## C16H10CdCl2N10S2 in P-1, #2
r2SCAN+rVV10 results
m*_DOS (electrons): 4.8 m_e
effective density of states in the conduction band at 300 K: 2.7e+20 cm⁻³
energy separation between the two lowest conduction bands: 0.48 eV
m_h*: 4.5 m_e
valence-band density-of-states effective mass: 6.4 m_e
N_v at 300 K: 4.1e+20 cm⁻³

## sodium silver protactinium telluride (Na2Ag2PaTe4) in C2/m, #12
r2SCAN+rVV10 results
m*_DOS (electrons): 2.5 m_e
effective density of states in the conduction band at 300 K: 1e+20 cm⁻³
energy of the next same-spin conduction band above the lowest conduction band: 0.18 eV
valence-band density-of-states effective mass: 19 m_e
N_v at 300 K: 2.2e+21 cm⁻³
spacing between the uppermost valence band and the next one of like spin: 0.28 eV

## K5O2Cl in I4/mcm, #140
r2SCAN results
m*_DOS (electrons): 0.49 m_e
effective density of states in the conduction band at 300 K: 8.6e+18 cm⁻³
energy separation between the two lowest conduction bands: 1.13 eV
m_h*: 11 m_e
valence-band density-of-states effective mass: 17 m_e
N_v at 300 K: 1.8e+21 cm⁻³

## SnSbO4 in Cmmm
r2SCAN results
m*_DOS (electrons): 0.70 m_e
effective density of states in the conduction band at 300 K: 1.5e+19 cm⁻³
energy separation between the two lowest conduction bands: 1.91 eV
m_h*: 0.61 m_e
valence-band density-of-states effective mass: 2.1 m_e
N_v at 300 K: 7.8e+19 cm⁻³